crystal, symmetry, method, ε(0)
KY2NbO6, C2/m, r2SCAN meta-GGA, 14.1